Relaxed structures from a DFT study of SiH3CH3 adsorbed on Ni/Si-terminated NiSi(111) precovered with 1.9 Me-amd per nm²

They can include metastable forms and reference structures, such as a clean host or a free molecule. Learned potentials proposed many of the starting structures, and made any amorphous part.

A slab (C13H33N6Ni56Si65), relaxed in rev-vdW-DF2 with the first 68 atoms held:
173
Lattice="12.7812 0 0 -2.3901 12.0786 0 0 0 27.5" pbc="T T F"
Si 12.391 1.375 6
Si 5.402 4.395 6
Si 11.196 7.415 6
Si 4.207 10.434 6
Ni 7.761 0.351 6.214
Ni 0.773 3.371 6.214
Ni 6.566 6.391 6.214
Ni -0.422 9.41 6.214
Si 2.795 2.331 6.349
Si 8.588 5.351 6.349
Si 1.6 8.37 6.349
Si 7.393 11.39 6.349
Si 8.068 2.721 6.425
Si 1.08 5.741 6.425
Si 6.873 8.76 6.425
Si -0.115 11.78 6.425
Ni 10.09 1.681 6.56
Ni 3.102 4.701 6.56
Ni 8.895 7.72 6.56
Ni 1.907 10.74 6.56
Si 5.46 0.657 6.774
Si 11.253 3.677 6.774
Si 4.265 6.697 6.774
Si 10.058 9.716 6.774
Ni 4.741 2.824 7.511
Ni 10.534 5.844 7.511
Ni 3.546 8.863 7.511
Ni 9.339 11.883 7.511
Ni 1.213 1.257 7.78
Ni 7.006 4.277 7.78
Ni 0.018 7.296 7.78
Ni 5.811 10.316 7.78
Si 7.483 0.404 8.517
Si 0.494 3.424 8.517
Si 6.288 6.444 8.517
Si -0.7 9.463 8.517
Ni 8.646 2.4 8.731
Ni 1.658 5.42 8.731
Ni 7.451 8.439 8.731
Ni 0.463 11.459 8.731
Si 10.668 1.36 8.866
Si 3.16 1.75 8.942
Si 3.68 4.38 8.866
Si 8.953 4.77 8.942
Si 9.473 7.399 8.866
Si 1.965 7.789 8.942
Si 2.485 10.419 8.866
Si 7.758 10.809 8.942
Ni 5.182 0.71 9.077
Ni 10.975 3.73 9.077
Ni 3.987 6.749 9.077
Ni 9.78 9.769 9.077
Si 6.345 2.706 9.291
Si -0.643 5.725 9.291
Si 5.15 8.745 9.291
Si -1.838 11.765 9.291
Ni -0.166 1.853 10.028
Ni 5.627 4.873 10.028
Ni -1.362 7.892 10.028
Ni 4.432 10.912 10.028
Ni 9.087 0.286 10.296
Ni 2.099 3.306 10.296
Ni 7.892 6.325 10.296
Ni 0.904 9.345 10.296
Si 8.368 2.453 11.033
Si 1.38 5.472 11.033
Si 7.173 8.492 11.033
Si 0.185 11.512 11.033
Ni 3.737 1.447 11.243
Ni 8.335 10.476 11.217
Ni 9.53 4.467 11.252
Ni 2.535 7.493 11.289
Si 5.749 0.374 11.402
Si 11.512 3.387 11.407
Si 4.53 6.407 11.416
Si 10.373 9.426 11.428
Si 2.875 9.828 11.425
Si 11.016 0.773 11.468
Si 4.036 3.805 11.458
Si 9.849 6.802 11.501
Ni 6.041 2.731 11.556
Ni -0.915 5.744 11.608
Ni 4.906 8.757 11.572
Ni -2.121 11.787 11.577
Si 1.461 1.698 11.729
Si 7.264 4.718 11.742
Si 0.239 7.771 11.768
Si 6.043 10.809 11.766
Ni 0.643 3.879 12.582
Ni 6.458 6.905 12.575
Ni -0.471 9.963 12.614
Ni 7.605 0.913 12.653
Ni 2.929 5.33 12.85
Ni 8.732 8.371 12.825
Ni 1.786 11.378 12.783
Ni 9.932 2.325 12.863
Si 3.396 1.33 13.637
Ni 3.464 9.34 13.606
Si 7.951 10.418 13.592
Ni 11.481 0.411 13.688
Ni 4.465 3.421 13.704
Si 9.201 4.409 13.661
Si 2.159 7.365 13.676
Ni 10.381 6.465 13.758
Ni 1.069 1.48 13.871
Si 6.481 2.45 13.882
Ni 6.864 4.645 13.882
Ni 5.625 10.779 13.937
Si 11.897 2.679 13.998
Si -0.15 5.562 14.025
Si 4.876 5.724 14.022
Ni -0.109 7.798 13.961
Si 5.682 8.559 13.975
Si 10.673 8.849 13.996
Si -1.798 11.34 13.975
Si 2.233 3.577 14.215
Si 8.098 6.654 14.231
Si 1.289 9.694 14.23
Si 3.541 11.609 14.173
Si 9.299 0.541 14.251
N 11.941 3.449 15.58
N 4.964 6.54 15.585
C 0.162 4.541 15.719
C 5.985 7.624 15.695
N 1.534 3.995 15.771
N 7.358 7.093 15.767
N 1.223 10.299 15.978
N 3.032 11.835 15.951
H 7.257 0.718 16.232
H 10.344 2.338 16.336
H 3.269 5.567 16.323
H -0.162 8.761 16.279
H 10.124 4.096 16.506
C 3.879 6.454 16.549
H 3.2 7.332 16.501
C 1.972 11.267 16.548
C 10.876 3.28 16.55
H 4.682 9.017 16.734
H 9.746 10.761 16.68
C 6.296 0.62 16.759
H 2.869 2.775 16.83
H -1.097 5.933 16.816
C 5.692 8.593 16.839
H 6.4 9.431 16.781
C 0.196 9.657 16.811
H 5.871 1.63 16.886
C -0.109 5.457 16.91
H 8.736 5.984 16.892
H 0.651 6.254 16.917
H 8.636 9.395 16.875
C 1.887 3.253 16.978
C 7.749 6.454 17.02
H -0.676 10.314 16.966
H 1.149 2.457 17.201
H 7.03 5.666 17.317
C 9.202 10.162 17.427
H 11.266 3.218 17.579
H 4.259 6.366 17.581
H 7.069 11.956 17.599
H 6.506 0.172 17.741
H 7.832 7.184 17.845
H 5.776 8.125 17.834
H 0.602 9.341 17.784
H 1.967 3.916 17.857
H -0.067 4.928 17.875
C 1.59 11.729 17.932
H 4.334 0.669 18.12
H 9.935 9.648 18.068
H 0.501 11.722 18.052
Si 8.093 11.276 18.448
H 2.016 11.073 18.709
H 11.296 0.254 19.129
H 7.375 10.502 19.51
